Simulation summary

| Formula | Space group | System | Theory | Input band gap at the HSE06 level [eV] |
|---|---|---|---|---|
| AsP<sub>2</sub>Sr<sub>3</sub> | P-62m, No. 189 | temperature: 600, bands: hse06, carriers: holes, doping: 19 | r2SCAN's bands fitted to HSE06's (without spin-orbit coupling) | 1.07 |
| cadmium zinc telluride (Cd<sub>2</sub>ZnTe<sub>3</sub>) | Cc, No. 9 | temperature: 600, bands: hse06, carriers: holes, doping: 19 | r2SCAN's bands fitted to HSE06's (without spin-orbit coupling) | 1.77 |
| As<sub>3</sub>SbSi<sub>2</sub>Zn<sub>2</sub> | C2, No. 5 | temperature: 600, bands: hse06, carriers: holes, doping: 19 | r2SCAN's bands fitted to HSE06's (without spin-orbit coupling) | 1.38 |
| zinc aluminum sulfide (Zn<sub>2</sub>Al<sub>2</sub>S<sub>5</sub>) | C2, No. 5 | temperature: 300, bands: hse06, carriers: electrons, doping: 19 | r2SCAN's bands fitted to HSE06's (without spin-orbit coupling) | 4.10 |
| ordered Cd<sub>0.25</sub>Zn<sub>0.75</sub>Se | Pmn2<sub>1</sub>, No. 31 | temperature: 600, bands: hse06, carriers: holes, doping: 19 | r2SCAN's bands fitted to HSE06's (without spin-orbit coupling) | 2.11 |
| yttrium scandium nitride (Y<sub>2</sub>ScN<sub>3</sub>) | P-3m1, No. 164 | temperature: 300, bands: hse06, carriers: electrons, doping: 19 | r2SCAN's bands fitted to HSE06's (without spin-orbit coupling) | 0.99 |
| barium molybdenum oxide (Ba<sub>3</sub>Mo<sub>2</sub>O<sub>9</sub>) | R-3c, No. 167 | temperature: 900, bands: hse06, carriers: electrons, doping: 19 | r2SCAN's bands fitted to HSE06's (without spin-orbit coupling) | 4.21 |
| SiSn<sub>2</sub>Te<sub>6</sub> | C2/c, No. 15 | temperature: 600, bands: hse06, carriers: holes, doping: 19 | r2SCAN's bands fitted to HSE06's (without spin-orbit coupling) | 1.17 |
| cadmium aluminum bismuth telluride (CdAlBiTe) | R3m, No. 160 | temperature: 600, bands: hse06, carriers: electrons, doping: 19 | r2SCAN's bands fitted to HSE06's (without spin-orbit coupling) | 0.64 |
| bismuth rhodium selenide (BiRhSe) | P2<sub>1</sub>3, No. 198 | temperature: 600, bands: hse06, carriers: holes, doping: 19 | r2SCAN's bands fitted to HSE06's (without spin-orbit coupling) | 0.69 |
| Bi<sub>2</sub>STe<sub>2</sub> | R-3m, No. 166 | temperature: 600, bands: hse06, carriers: electrons, doping: 19 | r2SCAN's bands fitted to HSE06's (without spin-orbit coupling) | 0.44 |